First-principles data

Cs$_2$BaF$_4$ in I4/mmm, on the lattice of Cs2SrF4 | vdW-DF | calculated band gap 5.47 eV
Pd6CuAuIn2 in P-1, +0.8% biaxial strain in the (001) plane | HSE06 | density of states within about 0.4 eV of the Fermi level 0.278 states/eV per atom | energy relative to the unstrained cell 1.683 meV/atom | mean in-plane stress, positive in tension 2.011 GPa
TiWMoCo$_5$ in Amm2 | PET-OMat-S (machine-learned potential) | volume 12.3 Å³ per atom
Pd4Se in P-421c | PBEsol | energy of formation -0.17 eV per atom